| Formula | Functional | Closest In–O contact distance [angstrom] | Closest Y–O contact distance [angstrom] |
|---|---|---|---|
| h-yttrium indium oxide | r2SCAN meta-GGA | 2.09 | 2.28 |